Q: What does MACE-MPA-0 (machine-learned potential) give for KNaOsO4 (I-4, tetragonal) (remark: doubtful: it relaxed to a cell whose proportions differ from the given one's by over 8%)?
A: The elastic constant C44 is 1.80 GPa, the Poisson's ratio (Hill average) is 0.308, the longitudinal speed of sound in a polycrystal is 1.713 km/s, the transverse speed of sound in a polycrystal is 0.903 km/s and the elastic Debye temperature is 109.1 K.

Q: What does MACE-MPA-0 (machine-learned potential) give for RhPt2Sn (P4/mmm, tetragonal)?
A: The elastic constant C44 is 77.63 GPa, the Poisson's ratio (Hill average) is 0.346, the longitudinal speed of sound in a polycrystal is 4.293 km/s, the transverse speed of sound in a polycrystal is 2.085 km/s and the elastic Debye temperature is 275.4 K.